## Pd2AgCu5 (space group I4/mmm)
r²SCAN+rVV10+SOC results
N(E) within ~0.4 eV of E_F: 0.319 states/eV per atom

## C4 Hf8 N1 (space group R-3m), Si_C center (site 1 of 2), 1-in-8 replacement
HSE06 results
N(E) within ~0.4 eV of E_F: 0.290 states/eV per atom

## Ga1 Ir2 Zn2 (space group P4/mbm), neutral V_Zn center, 30-atom host supercell
HSE06 results
N(E) within ~0.4 eV of E_F: 0.117 states/eV per atom

## Ag2 B1 Ba1 Se4 (space group I-42m), Al_B center, 1-in-4 replacement
HISS results
N(E) within ~0.4 eV of E_F: 0.282 states/eV per atom

## C1 Mo2 N1 Ru1 V1 (space group Imm2)
r2SCAN results
remark: doubtful: the cells may differ in a second way, such as a distortion that only some of them made, so their differences needn't come from the stated change
N(E) within ~0.4 eV of E_F: 0.564 states/eV per atom
mixing energy relative to Mo3RuCN and V3RuCN in the Imm2 structure: 0.524 meV per atom

## ZrTaNb4N6 (space group P3m1), neutral Nb vacancy (site 3 of 4), 48-atom cell
PBEsol results
N(E) within ~0.4 eV of E_F: 0.293 states/eV per atom

## Mn27Co2 (space group Cm), far pair
TM results
remark: doubtful
N(E) within ~0.4 eV of E_F: 1.027 states/eV per atom
DOS spin polarization near E_F: 4.26 %
total spin moment m_s of the cell: 26.74 μB
maximum local spin moment: 3.456 μB

## Al6 Co1 Si2 (space group P31m), In_Si center, 1-in-12 replacement
rMS-RPBEl results
N(E) within ~0.4 eV of E_F: 0.262 states/eV per atom

## ε-Ti2N (space group P42/mnm), Cd substituting for Ti, 1 in 16
r²SCAN+SOC results
N(E) within ~0.4 eV of E_F: 0.530 states/eV per atom

## Fe3 Ni4 Pd1 Pt4 (space group Pm), neutral Ni_Fe center (next to 5 Ni and 7 Pt), 24-atom host supercell
r2SCAN results
N(E) within ~0.4 eV of E_F: 0.661 states/eV per atom
DOS spin polarization near E_F: -53.78 %
total spin moment m_s of the cell: 28.26 μB
maximum local spin moment: 3.443 μB

## Se5 Ta1 Te1 Zr2 (space group P1), neutral V_Ta center, 36-atom host supercell
r²SCAN+rVV10 results
N(E) within ~0.4 eV of E_F: 0.197 states/eV per atom

## In5 Sn1 (space group R32), neutral V_In center (next to 10 In and 2 Sn), 24-atom host supercell
HSE06 results
remark: doubtful
N(E) within ~0.4 eV of E_F: 0.484 states/eV per atom

## Al3 Cu3 Pt1 (space group R3m)
vdW-DF2 results
N(E) within ~0.4 eV of E_F: 0.336 states/eV per atom

## Cu4 Rh1 Sc1 (space group F-43m), Hf_Sc center, 1-in-4 replacement
r²SCAN+SOC results
N(E) within ~0.4 eV of E_F: 0.611 states/eV per atom

## Al3 Fe1 Rh2 (space group P4/mmm), neutral Fe_Rh center, 24-atom host supercell
WC results
N(E) within ~0.4 eV of E_F: 0.525 states/eV per atom
DOS spin polarization near E_F: -34.95 %
total spin moment m_s of the cell: 2.26 μB
maximum local spin moment: 1.419 μB

## Hf1 Ni9 Si2 (space group P4/mmm)
MVS results
N(E) within ~0.4 eV of E_F: 0.575 states/eV per atom

## Cr7 Mo1 (space group R-3m), vanadium incorporated on the Cr sublattice (site 3 of 3), 1-in-28 replacement
PBEsol results
N(E) within ~0.4 eV of E_F: 0.784 states/eV per atom

## Nb1 O8 Ti1 W2 (space group Cmm2)
r²SCAN+SOC results
N(E) within ~0.4 eV of E_F: 0.316 states/eV per atom

## As8 Pd3 Rh1 (space group R-3), Pt_Pd center, 1-in-6 replacement
MS0 results
N(E) within ~0.4 eV of E_F: 0.294 states/eV per atom

## Au1 S2 Sc4 Se1 (space group P2/m), neutral V_Sc center (next to 1 Au, 3 S and 2 Se), 32-atom host supercell
mBEEF results
N(E) within ~0.4 eV of E_F: 0.529 states/eV per atom

## Hf3 Sc1 Te8 (space group C2/m)
HISS results
N(E) within ~0.4 eV of E_F: 0.220 states/eV per atom

## Mo2 Ta1 V1 W4 (space group P-4m2), Zr_Ta center, 1-in-4 replacement
PBEsol results
N(E) within ~0.4 eV of E_F: 0.486 states/eV per atom

## ScTiIrCo (space group F-43m)
LDA results
N(E) within ~0.4 eV of E_F: 0.789 states/eV per atom
DOS spin polarization near E_F: 6.29 %
maximum local spin moment: 0.598 μB

## As8 Ir1 Pd3 (space group R-3), P_As center (next to 1 As and 3 Pd), 1-in-16 replacement
HISS results
N(E) within ~0.4 eV of E_F: 0.248 states/eV per atom